Calculated properties

Calculations on PtRu [P-6m2] with AM05 yield a mean density of states in a window of roughly ±0.2 eV centred on EF of 1.351 states/eV per atom and a mean carrier speed at the Fermi energy of 3.672 10⁵ m/s. With PET-OMat-S+D3(BJ) (machine-learned potential), we obtain for TlLuPI [R3m] (remark: without LO-TO splitting) an ω_max(Γ) of 262 cm^-1. Calculations on WZrNb2Ta2N6 [P-6] with DFT (LDA) yield a mean density of states in a window of roughly ±0.4 eV centred on EF of 0.139 states/eV per atom. With DFT (PBEsol), we obtain for FeMnSr2O6 [P4/mmm] (+1.6% biaxial strain in the (100) plane) (remark: doubtful) a spin polarization near EF of 31.47 %. With PBE+D3(BJ), we obtain for Al2TeSe [R3m] (remark: doubtful) a mean high-frequency relative permittivity of 7.742 and a static refractive index n(0) averaged over directions of 2.783. With DFT (PBEsol), we obtain for Ge2S3Te [R-3m] a heat of formation of -0.14 eV atom⁻¹. With revPBE+D3(BJ), we obtain for cesium magnesium bromide [P63/mmc] (on the lattice of CsCdBr3) a calculated smallest valence-to-conduction band gap at the same k-point of 4.055 eV. Calculations on MgSiNSb [P3m1] with DFT (PBEsol) yield a GH of 28.45 GPa, a Young's modulus (Voigt–Reuss–Hill average) of 74.06 GPa, a C11 of 139.1 GPa, a C12 of 39.89 GPa, a C13 of 23.56 GPa and a C33 of 113.8 GPa. Calculations on SiGe [I-4m2] (-2.4% biaxial strain in the (001) plane, other dimensions held) with GLLB-SC yield a hole effective mass (harmonic mean over directions) of 0.171 m0. Calculations on Bi2Ag3SbSe6 [P-3m1] (+1.2% shear strain between [1-100] and [0001]) with DFT (PBE) yield a calculated bandgap of 0.00 eV. With DFT (PBEsol), we obtain for BaMoSe4 [I41/a] a calculated smallest valence-to-conduction band gap at the same k-point of 0.526 eV. Calculations on chromium tantalate [Cmmm] with DFT (PBE) yield an atomic volume of 11.1 Å³/atom. Calculations on a 2D sheet of Zr2TiS6 (-2.4% uniaxial strain in its plane, at right angles to a shortest lattice vector) with DFT (r2SCAN) yield an E_vac − E_CBM of 5.59 eV. Calculations on NiIn2TiO6 [P-6m2] with DFT (LDA) yield a heat of formation of -2.10 eV atom⁻¹. With GW (G0W0@PBE), we obtain for potassium niobate [Pm-3m] a calculated bandgap of 2.37 eV. With HSE06@PBE, we obtain for h-boron nitride [P63/mmc] (-2% uniaxial strain along [11-20]) a calculated bandgap of 4.88 eV. Experiment gives unstrained BN (hexagonal, P63/mmc) a band gap of 6.4 eV (approximate). Calculations on strontium titanate [P4mm] with PBEsol+U (remark: doubtful) yield a θD^el of 692.8 K. In the lab, SrTiO3 (Pm-3m) shows a Debye temperature of 433 K (oxygen-deficient, n-type). Calculations on Ti2CaSrO6 [Fm-3m] with rSCAN yield a CBM effective mass of 0.59 m0. Calculations on SnTiCa2O6 [Pmm2] with DFT (PBEsol) yield a maximum distance from O to its first-shell neighbors of 2.118 Å. With GW (G0W0@PBE), we obtain for 2H-SiC [P63mc] (-1% biaxial strain in the (11-20) plane) a calculated bandgap of 3.05 eV. Experimentally, unstrained SiC (2H, P63mc) has a band gap of 3.2 eV. Calculations on MnFe4Pd5 [P2/m] with DFT (PBEsol) yield a crystallographic density Dx of 10.04 g/cc, a mean nearest-neighbour distance of 2.626 Å, an a-axis lattice constant of 6.521 Å, a b-axis lattice constant of 2.704 Å, a lattice parameter c of 7.848 Å and a lattice angle β of the conventional cell of 104.4 deg. With DFT (LDA), we obtain for Na4IrO4 [I4/m] (-1.2% uniaxial strain along [110]) an atomic volume of 12.4 Å³/atom. With DFT (PBE), we obtain for SnSiO4 [C2] a hole effective mass (harmonic mean over directions) of 2.035 m0, a GH of 15.58 GPa, a Young's modulus (Voigt–Reuss–Hill average) of 39.12 GPa, an isotropic Poisson ratio (VRH) of 0.256 and a longitudinal acoustic velocity (polycrystalline average) of 3.870 km/s. With DFT (PBE), we obtain for SnCs2GeI6 [P4/m] (-3% uniaxial strain along [001]) (remark: doubtful) a strain energy of 4.332 meV/atom.